[DFT (r2SCAN)] Pd₂CuIn in Pmmn: interband contribution to ε_2 at 0.5 eV = 29, interband contribution to ε_2 at 0.75 eV = 15, interband contribution to ε_2 at 1 eV = 10, interband contribution to ε_2 at 1.25 eV = 9.3, interband contribution to ε_2 at 1.5 eV = 11, interband contribution to ε_2 at 2 eV = 11